With DFT (r2SCAN), we obtain for an O atom (bonded to 1 In, 1 Ga and 3 Zn; 3.32 Å from the defect) at an O vacancy (charge +2; the missing O was bonded to 1 Ga and 3 Zn; nearest metals Zn at 2.1 Å, Zn at 2.6 Å, Zn at 2.7 Å, Ga at 2.9 Å and In at 3.5 Å) in InGaZnO4 with an amorphous structure (remark: not checked against measurements; a learned potential made the glass; without the cell's charged background, about 0.2 eV higher per unit of positive charge; with the core hole its sign may differ) an O 1s binding energy shift in the initial-state approximation, relative to the O mean in the pristine film of 0.42 eV and an initial-state ΔBE(O 1s) vs. the same atom without the defect of 0.20 eV.

Calculations on an O atom (bonded to 1 In and 3 Ga; 2.81 Å from the defect) at interstitial H (charge -1; as H on metal; nearest metals Ga at 1.5 Å, In at 1.9 Å, In at 3.1 Å, Ga at 3.2 Å and Ga at 3.2 Å) in amorphous ternary oxide containing indium and gallium in a mole ratio of 1 to 1 with DFT (r2SCAN) (remark: not checked against measurements; a learned potential made the glass; usually not the lowest form at this charge; without the cell's charged background, about 0.2 eV higher per unit of positive charge; with the core hole its sign may differ) yield an O 1s binding energy shift in the initial-state approximation, relative to the O mean in the pristine film of -0.02 eV and an initial-state ΔBE(O 1s) vs. the same atom without the defect of 0.01 eV.

Calculations on an O atom (bonded to 4 In; 2.66 Å from the defect) at an O vacancy (charge 0; the missing O was bonded to 4 In; nearest metals In at 1.6 Å, In at 2.1 Å, In at 2.1 Å and In at 2.7 Å) in In2O3 with an amorphous structure with DFT (r2SCAN) (remark: not checked against measurements; a learned potential made the glass; it may ionize in a larger cell; with the core hole its sign may differ) yield an O 1s binding energy shift in the initial-state approximation, relative to the O mean in the pristine film of 0.38 eV and an initial-state ΔBE(O 1s) vs. the same atom without the defect of 0.24 eV.

With DFT (r2SCAN), we obtain for an O atom (bonded to 1 In and 2 Ga; to 2 In and 2 Ga without the defect; 1.99 Å from the defect) at an O vacancy holding one H (charge +1; as H on metal; the missing O was bonded to 1 In and 2 Ga; nearest metals Ga at 2.1 Å, Ga at 2.4 Å, In at 2.7 Å, Zn at 3.2 Å and Zn at 3.2 Å) in amorphous phase of In-Ga-Zn-O with 2:1:2 cation stoichiometry (remark: not checked against measurements; a learned potential made the glass; without the cell's charged background, about 0.2 eV higher per unit of positive charge; with the core hole its sign may differ) an O 1s binding energy shift in the initial-state approximation, relative to the O mean in the pristine film of 0.25 eV and an initial-state ΔBE(O 1s) vs. the same atom without the defect of 0.69 eV.

With DFT (r2SCAN), we obtain for an O atom (bonded to 2 Ga and 1 Zn; to 1 In, 2 Ga and 1 Zn without the defect; 2.54 Å from the defect) at interstitial H (charge -1; as a hydroxyl; nearest metals Zn at 2.5 Å, Zn at 2.5 Å, Zn at 2.6 Å, In at 2.7 Å and In at 2.7 Å) in amorphous phase of In-Ga-Zn-O with 2:1:3 cation stoichiometry (remark: not checked against measurements; a learned potential made the glass; metals trap two of the electrons, and in HSE06 such forms are almost never as stable as charge +1; includes a lasting rearrangement of the glass; without the cell's charged background, about 0.2 eV higher per unit of positive charge; with the core hole its sign may differ) an O 1s binding energy shift in the initial-state approximation, relative to the O mean in the pristine film of 0.01 eV and an initial-state ΔBE(O 1s) vs. the same atom without the defect of -0.27 eV.

With DFT (r2SCAN), we obtain for an O atom (bonded to 1 In and 3 Zn; 3.18 Å from the defect) at an O vacancy (charge +2; the missing O was bonded to 1 In and 3 Zn; nearest metals Zn at 1.9 Å, In at 2.1 Å, Zn at 2.2 Å, Zn at 3.1 Å and Zn at 3.2 Å) in amorphous ternary oxide containing indium and zinc in a mole ratio of 1 to 1 (remark: not checked against measurements; a learned potential made the glass; without the cell's charged background, about 0.2 eV higher per unit of positive charge; with the core hole its sign may differ) an O 1s binding energy shift in the initial-state approximation, relative to the O mean in the pristine film of -0.04 eV and an initial-state ΔBE(O 1s) vs. the same atom without the defect of -0.05 eV.

With DFT (r2SCAN), we obtain for an O atom (bonded to 1 In, 1 Ga and 1 Zn; 3.48 Å from the defect) at interstitial H (charge +1; as a hydroxyl; nearest metals Zn at 2.5 Å, Zn at 2.6 Å, In at 2.7 Å, In at 3.0 Å and Zn at 3.3 Å) in amorphous phase of In-Ga-Zn-O with 5:1:6 cation stoichiometry (remark: not checked against measurements; a learned potential made the glass; without the cell's charged background, about 0.2 eV higher per unit of positive charge; with the core hole its sign may differ) an O 1s binding energy shift in the initial-state approximation, relative to the O mean in the pristine film of -0.24 eV and an initial-state ΔBE(O 1s) vs. the same atom without the defect of -0.08 eV.

Calculations on an O atom (bonded to 4 In; 3.71 Å from the defect) at an O vacancy holding one H (charge +1; as H on metal; the missing O was bonded to 2 In and 2 Zn; nearest metals Zn at 1.8 Å, Zn at 1.9 Å, In at 2.0 Å, In at 2.6 Å and In at 3.7 Å) in amorphous phase of In-Ga-Zn-O with 4:2:3 cation stoichiometry with DFT (r2SCAN) (remark: not checked against measurements; a learned potential made the glass; without the cell's charged background, about 0.2 eV higher per unit of positive charge; with the core hole its sign may differ) yield an O 1s binding energy shift in the initial-state approximation, relative to the O mean in the pristine film of 0.43 eV and an initial-state ΔBE(O 1s) vs. the same atom without the defect of 0.18 eV.